formula  space group  case  method  result
TiCoRhSi  Cmmm  -  r²SCAN-L  density of states within about 0.4 eV of the Fermi energy 0.648 states/eV per atom
CuPtOCl2  C2/c  on the lattice of PdPtOCl2  PBEsol  density of states within about 0.2 eV of the Fermi energy 0.597 states/eV per atom
Cd3Hg2S5  Imm2  biaxially strained by +1.5% in the (001) plane, cell otherwise fixed  r2SCAN  calculated minimum vertical band gap 0.650 eV
Rh5Ge  C2/m  at p = 6 GPa  PBEsol  calculated Eg 0.0 eV